First-principles data

PET-OMat-S (machine-learned potential) predicts that CuPt7 (Fm-3m) has an energy of formation of -0.07 eV/atom.
SCAN predicts that As2CaOs2 (I4/mmm) (remark: doubtful: it includes the strain energy of another functional's geometry) has an energy of formation of -0.36 eV/atom.
LDA gives ZrCuSi2 (P4/nmm) an energy of formation of -0.59 eV/atom.
optB88-vdW predicts that Mn5Si (R32) (remark: doubtful: the cell isn't fully relaxed) has an energy of formation of -0.10 eV/atom.
optPBE-vdW gives BiFO (P6_3mc) an energy of formation of -1.89 eV/atom.
MACE-MPA-0 (machine-learned potential) gives RhPS (P213) an energy of formation of -0.73 eV/atom.
r2SCAN predicts that Ga3AlP2As2 (Cmm2) has an energy of formation of -0.53 eV/atom.
vdW-DF2 predicts that BiNi6Sb (Cmmm) (remark: doubtful: it relaxed to a cell whose proportions differ from the given one's by over 8%) has an energy of formation of 0.17 eV/atom.
optB86b-vdW predicts that IKO6Sr2 (R-3) (remark: doubtful: it includes the strain energy of another functional's geometry) has an energy of formation of -2.01 eV/atom.
r2SCAN predicts that HgPb2SSe2 (P3m1) has an energy of formation of -0.38 eV/atom.
r2SCAN gives Mo2TaZr (Fm-3m) an energy of formation of -0.04 eV/atom.
r2SCAN+rVV10 gives Ba4CuO6Pd (C2/m) an energy of formation of -2.25 eV/atom.
r2SCAN predicts that Br2Cl4HfRb2 (I4/m) has an energy of formation of -2.20 eV/atom.
HSE06 gives IrNiSi4 (R-3m) (remark: doubtful: it includes the strain energy of another functional's geometry) an energy of formation of -0.48 eV/atom.
r2SCAN gives SeSr3Te2 (P-3m1) an energy of formation of -2.14 eV/atom.
r2SCAN+D3(BJ) predicts that MgZn3Se2STe (Pm) (remark: doubtful: it includes the strain energy of another functional's geometry) has an energy of formation of -0.93 eV/atom.
r2SCAN+rVV10 gives Co3Mn4Pd (Im-3m) an energy of formation of -0.19 eV/atom.
PBEsol gives Ag2CuW (Pmmm) an energy of formation of 0.56 eV/atom.
HSE06 predicts that Rh2YZn3 (P6/mmm) has an energy of formation of -0.66 eV/atom.
rev-vdW-DF2 gives RhRuSnZn (F-43m) an energy of formation of -0.29 eV/atom.
PET-OMAD-S (machine-learned potential) gives ordered Ta0.25Nb0.75Pt (Fmm2) an energy of formation of -0.66 eV/atom.
PBEsol predicts that Al3CoSn2Y3 (P-62m) has an energy of formation of -0.67 eV/atom.
HSE06 gives Be2Nb (P6/mmm) an energy of formation of -0.24 eV/atom. When Be2Nb (Fd-3m) is measured, the formation enthalpy is -14.6 kcal/mol (298 K).
LDA gives ordered ScOBr0.5I0.5 (P4mm) an energy of formation of -3.04 eV/atom.